Calculations on rhombohedral Sb (R-3m) (-2% biaxial strain in the (0001) plane) with PBE+D3(BJ) yield an avg. Fermi velocity vF of 6.257 10⁵ m/s, an E_strained − E_unstrained of 7.002 meV atom⁻¹ and a ⟨σ∥⟩ (tension positive) of -1.553 GPa.